Calculated properties

Formula	Space group	Case	Theory	Ionization energy [eV]
PaCl₅ (protactinium pentachloride)	C2/c, monoclinic	(010) surface, Cl-terminated, with 2 Cl beneath, from the bulk band edges	r2SCAN+rVV10	8.39
GaBe₂CuSe₄	I4̄2m, tetragonal	(001) surface, terminated by a half layer of Be, with 2 Se beneath, from the bulk band edges	r2SCAN meta-GGA	5.12